Simulation summary

## Ga2In2SeSTe2, 2D sheet
PBE results
cell length a: 4.063 Å
b-axis length: 7.035 Å
mean distance to the closest neighbouring atom: 2.632 Å
distance between the outermost atomic planes: 5.236 Å

## LiHS (Pmc2_1, No. 26), -3% strain along [010], no Poisson relaxation
PBEsol results
remark: without LO-TO splitting
highest phonon wavenumber at q = 0 (without LO–TO splitting): 2572 cm⁻¹